Computed values

r2SCAN+D3(BJ) gives CsHS in I4/m, tetragonal a wavenumber of the lowest-lying optical phonon at the Brillouin zone centre (negative if imaginary) of 38.73 1/cm, a ⟨ε_∞⟩ of 3.292, a polarization-averaged long-wavelength refractive index of 1.815 and a n_e − n_o of -0.035.

r2SCAN predicts that RbK2LaCl6 in R3, rhombohedral (+3% uniaxial strain along [0001]) has a wavenumber of the lowest-lying optical phonon at the Brillouin zone centre (negative if imaginary) of 51.10 1/cm, a ⟨ε_∞⟩ of 2.305, a polarization-averaged long-wavelength refractive index of 1.518 and a n_e − n_o of -0.001.

SevenNet-l3i5 (machine-learned potential) predicts that Heusler VRu2Ga has a wavenumber of the lowest-lying optical phonon at the Brillouin zone centre (negative if imaginary) of 57.19 1/cm.

PET-OMAD-S (machine-learned potential) predicts that Rb3AsSe4 in I-43m, cubic has a wavenumber of the lowest-lying optical phonon at the Brillouin zone centre (negative if imaginary) of 40.10 1/cm.

PBEsol predicts that ZrNiAuAl in P-6m2, hexagonal has a wavenumber of the lowest-lying optical phonon at the Brillouin zone centre (negative if imaginary) of 81.99 1/cm, a phonon contribution to the basal-plane electrical resistivity at 300 K of 29.46 micro-ohm cm, a 300 K lattice-scattering resistivity along c of 88.63 micro-ohm cm, an electron-phonon coupling constant λ of 0.297 and a 300 K electron mean free path of 6.040 nm.

PET-OMat-S (machine-learned potential) gives Zn2Cu in P4/nmm, tetragonal (-1.2% biaxial strain in the (001) plane) a wavenumber of the lowest-lying optical phonon at the Brillouin zone centre (negative if imaginary) of 62.00 1/cm.

r2SCAN gives Sn4Si3C in P3m1, trigonal (+2.25% biaxial strain in the (0001) plane) a wavenumber of the lowest-lying optical phonon at the Brillouin zone centre (negative if imaginary) of 47.14 1/cm.

PET-OMat-S (machine-learned potential) predicts that Au2SiSe3 in Cc, monoclinic has a wavenumber of the lowest-lying optical phonon at the Brillouin zone centre (negative if imaginary) of 26.72 1/cm.

HSE06 gives CsCl-type RuAl (+4.5% shear strain between [001] and [110]) a wavenumber of the lowest-lying optical phonon at the Brillouin zone centre (negative if imaginary) of 286.8 1/cm.

HSE06 gives BaAg2SiSe4 in I-42m, tetragonal (+1% biaxial strain in the (001) plane) a wavenumber of the lowest-lying optical phonon at the Brillouin zone centre (negative if imaginary) of 15.26 1/cm.

r2SCAN predicts that Pb2CdS2Se in P-3m1 (at 1 GPa) has a wavenumber of the lowest-lying optical phonon at the Brillouin zone centre (negative if imaginary) of 49.31 1/cm.

EAM (force field) gives Zr8Fe3Ni in P422, tetragonal (remark: doubtful: it relaxed to a cell whose proportions differ from the given one's by over 8%) a wavenumber of the lowest-lying optical phonon at the Brillouin zone centre (negative if imaginary) of 98.09 1/cm.

PET-OMAD-S (machine-learned potential) predicts that MgZrZn2 in Amm2, orthorhombic has a wavenumber of the lowest-lying optical phonon at the Brillouin zone centre (negative if imaginary) of 96.70 1/cm.

PET-OMAD-S+D3(BJ) (machine-learned potential) gives Li2TiI6 in R-3, rhombohedral a wavenumber of the lowest-lying optical phonon at the Brillouin zone centre (negative if imaginary) of 53.42 1/cm.

PET-MAD-S 1.6 (machine-learned potential) predicts that Hf2PbC in P63/mmc (-1.5% biaxial strain in the (0001) plane) has a wavenumber of the lowest-lying optical phonon at the Brillouin zone centre (negative if imaginary) of 45.72 1/cm.

PET-MAD-S 1.6+D3(BJ) (machine-learned potential) gives Sc2AlN3 in I4/mmm, tetragonal (at 4.5 GPa) a wavenumber of the lowest-lying optical phonon at the Brillouin zone centre (negative if imaginary) of 166.9 1/cm.